DFT results

When Mg-for-Si substitution at the (131) twin boundary of C54-TiSi₂ (1.37 solute atoms per nm², with a the shortest axis and c the longest) is calculated with r²SCAN, the min. Mg-Si interatomic distance, d_min is 2.62 Å, the min. Mg-Ti interatomic distance, d_min is 2.80 Å, the net atomic charge of the Mg solute from Bader analysis is 1.55 e and the extra boundary-normal displacement of the grains compared with the clean boundary (positive = expansion) is 0.10 Å.